Simulation summary

At the GGA-PBEsol level, Sr2TaNbF14 (Pm) (-1.5% biaxial strain in the (001) plane) shows a lowest optical phonon frequency at Γ (imaginary shown as negative) of 47.82 cm-1, an average ε∞ of 2.580 and a long-wavelength index of refraction (isotropic average) of 1.606.

According to PET-OMAD-S (machine-learned potential), tetragonal Pb4SnS3Se2 (#107) has a compression modulus of 52 GPa.

According to MACE-MPA-0+D3(BJ) (machine-learned potential), triclinic Ba2Sr2Ti2Te7Se (#1) (remark: without LO-TO splitting) has a highest Γ-point phonon frequency of 322 cm-1.

According to DFT-LDA, orthorhombic KTlS3 (#36) has a formation energy from the elements of -0.61 eV per atom.

At the HSE03 level, cubic ordered Cd0.75Hg0.25Se (#221) shows a DOS within ~0.4 eV of EF of 0.163 states/eV per atom and a maximum zone-centre vibrational frequency of the computational cell of 153.0 cm-1.

According to GGA-PBEsol, monoclinic fergusonite LuNbO4 (uniaxial ε_[100] = +2.4%, ε⊥ = 0) (remark: without LO-TO splitting) has a highest Γ-point phonon frequency of 784 cm-1.

According to HSE06 hybrid DFT, tetragonal Pb2Fe2OS2F2 (#139) (at 6 GPa) has a net magnetization of 0.89 Bohr magnetons per atom.

At the r²SCAN+SOC level, Rb2Cd2H4ClF (I4/mmm) shows a DOS within ~0.2 eV of EF of 0.055 states/eV per atom.